Computed values

strontium hafnium tin oxide Sr2HfSnO6 (space group P4/m); DFT-LDA; hole mass (harmonic mean over directions): 1.103 m_e
indium aluminum nitride In5Al3N8 (space group C2/m); SCAN; hole mass (harmonic mean over directions): 0.687 m_e
SnGe3O8 (space group Immm), +1.6% uniaxial deformation along [010], cell otherwise fixed; DFT (PBEsol); hole mass (harmonic mean over directions): 1.332 m_e; energy relative to the unstrained cell: 3.090 meV/atom; uniaxial stress, positive in tension: 6.559 GPa
HgSO4 (space group F-43m), at 4 GPa; DFT (PBE); hole mass (harmonic mean over directions): 5.234 m_e
cubic TiCaO3; r2SCAN meta-GGA (remark: doubtful); hole mass (harmonic mean over directions): 1.166 m_e
scandium gallium magnesium oxide ScGaMgO4 (space group R3m); DFT (PBE) (remark: doubtful); hole mass (harmonic mean over directions): 1.508 m_e
scandium gallium aluminum oxide ScGa2AlO6 (space group Cm), (100) in-plane biaxial strain of +1.5%, no out-of-plane cell relaxation; DFT (PBE) (remark: doubtful); hole mass (harmonic mean over directions): 2.493 m_e
Sn2SiGeO8 (space group Cmmm); r2SCAN meta-GGA; hole mass (harmonic mean over directions): 1.402 m_e
SnSiO4 (space group C2/m), -1% biaxial strain in the (100) plane; DFT (PBEsol) (remark: doubtful); hole mass (harmonic mean over directions): 3.355 m_e
cesium sodium fluoride CsNaF2 (space group P4/mmm); revPBE (remark: doubtful); hole mass (harmonic mean over directions): 1.394 m_e
SiO2 (space group P1), +1% biaxial strain in the (001) plane; DFT (PBEsol) (remark: doubtful); hole mass (harmonic mean over directions): 4.667 m_e
BScN2 (space group P-4m2); SCAN; hole mass (harmonic mean over directions): 1.307 m_e
Sc2LaS4Br (space group P4/mmm); DFT (PBEsol); hole mass (harmonic mean over directions): 0.612 m_e; shear modulus (Hill average): 15.35 GPa; Young's modulus (Hill average): 42.27 GPa; elastic constant C11: 92.41 GPa; elastic constant C12: 59.86 GPa
SnSi3O8 (space group C2/m); DFT (PBEsol); hole mass (harmonic mean over directions): 1.299 m_e
sodium mercury oxide Na2HgO2 (space group I4/mmm), under biaxial strain of +2.4% in the (001) plane; WC (remark: doubtful); hole mass (harmonic mean over directions): 1.847 m_e
Na5Sb5P6H2 (space group Cm); DFT (PBE); hole mass (harmonic mean over directions): 0.728 m_e